Computed values

1. CeRu3B2 (P6/mmm): r²SCAN shear elastic modulus 111 GPa, elastic modulus 289 GPa
2. tetragonal HfTa2N (#139): r²SCAN shear elastic modulus 108 GPa, elastic modulus 281 GPa
3. MAX-phase V2GaC: r²SCAN shear elastic modulus 133 GPa, elastic modulus 322 GPa
4. tetragonal Ni15Zn4Sb (#123): r²SCAN shear elastic modulus 78 GPa, elastic modulus 206 GPa
5. Na2ZnSnO4 (P2/m): r²SCAN shear elastic modulus 63 GPa, elastic modulus 158 GPa
6. orthorhombic Sr3TaSb3O (#62): r2SCAN+rVV10 shear elastic modulus 16 GPa, elastic modulus 42 GPa
7. cubic ScNi2Al (#225): r2SCAN+rVV10 shear elastic modulus 70 GPa, elastic modulus 181 GPa
8. NbFeGe (P-62m): r²SCAN shear elastic modulus 86 GPa, elastic modulus 221 GPa
9. tetragonal In4PS3 (#139): r2SCAN+rVV10 shear elastic modulus 31 GPa, elastic modulus 82 GPa
10. scheelite-type EuMoO4: r2SCAN+U+rVV10 shear elastic modulus 39 GPa, elastic modulus 100 GPa
11. Dy2Tl (Pmmn): r²SCAN shear elastic modulus 28 GPa, elastic modulus 73 GPa
12. monoclinic Ge5Te6 (#15): r²SCAN shear elastic modulus 13 GPa, elastic modulus 32 GPa